Task: estimate the DFT (PBEsol) result for PtRh4V3 (Amm2).
Answer: DOS near EF (about ±0.4 eV) 1.010 states/eV per atom and alloy formation enthalpy from the Amm2 parent compounds V3Rh5 and V3Pt5 -1.207 meV per atom

Q: What does r2SCAN+SOC give for BaCaLi2P2(11-20) (P-3m1) (film 4.4 angstroms in thickness)?
A: The VBM depth below vacuum is 3.1 eV.